DFT results

r2SCAN+rVV10 predicts that AlMe2(OiPr) adsorbed on hydroxylated bixbyite In2O3(111), with 3.4 bridging OH per nm² (coverage 0.56 per nm², intact) has a shortest bond from adsorbate O to surface In of 2.23 Å, a shortest bond from adsorbate Al to surface O of 1.82 Å, a shortest hydrogen bond donated by surface O-H groups, H···O distance of 2.13 Å, a maximum adsorption-induced Al–O bond length change of 0.137 Å, a maximum adsorption-induced Al–C bond length change of 0.038 Å and a maximum adsorption-induced C–O bond length change of 0.019 Å.